Calculated properties

monoclinic ZrO2 (space group P21/c), Li on Zr's site, charge -2, spin 1/2, about C1 symmetry, nucleus: Zr with 7 O at 2.03 to 2.25 Å, 2.17 Å from the atom with the most spin by PBEsol on HSE06 geometries (remark: this charge is never the stable one; the isotropic part lacks core polarization) => ⁹¹Zr dipolar hyperfine term T (A∥ = a_iso + 2T) 0.48 MHz
HfZrO4 (space group Pc, #7), complex of C replacing O and Sr replacing Hf, polar orthorhombic phase, Hf and Zr in alternate (001) planes, charge +1, spin 1/2, on the O site with 2 Hf and 2 Zr at a mean 2.19 Å, about C1 symmetry, nucleus: Zr with 6 O at 2.03 to 2.31 Å and 1 C at 2.28 Å, 2.28 Å from the atom with the most spin by DD-PBE0 on HSE06 geometries (remark: this charge is never the stable one; the isotropic part lacks core polarization) => ⁹¹Zr dipolar hyperfine term T (A∥ = a_iso + 2T) -12.2 MHz
ZrSiO4 (space group I41/amd), P on Si's site, charge -2, spin 1/2, about C1 symmetry, nucleus: Zr with 8 O at 2.10 to 2.34 Å, 3.1 Å from the atom with the most spin by PBEsol on HSE06 geometries (remark: this charge is never the stable one; the isotropic part lacks core polarization) => ⁹¹Zr dipolar hyperfine term T (A∥ = a_iso + 2T) -2.05 MHz
baddeleyite-type HfO2, complex of Zr replacing Hf and interstitial O, charge +1, spin 1/2, about C1 symmetry, nucleus: Zr with 8 O at 2.10 to 2.29 Å, part of the defect, 2.18 Å from the atom with the most spin by PBEsol on HSE06 geometries (remark: this charge is never the stable one; the isotropic part lacks core polarization) => ⁹¹Zr dipolar hyperfine term T (A∥ = a_iso + 2T) -0.20 MHz